formula  symmetry  case  functional  average outward relaxation of the first-neighbor shell around the defect [Å]  max. displacement of host atoms [Å]
C40 CrSi$_2$  P6$_2$22  neutral Cr-on-Si antisite (Cr$_{Si}$), 27 atoms per supercell  DFT (PBEsol)  0.004  0.061
FeCo$_4$  I4/mmm  neutral Fe-site vacancy (V$_{Fe}$), 25 atoms per supercell  DFT (PBE)  -0.060  0.154